Calculated properties

Cm₂Ti₂O₅S₂ (I4/mmm, tetragonal)
functional: r2SCAN
Cm spin moment magnitude (with SOC): 6.33 Bohr magnetons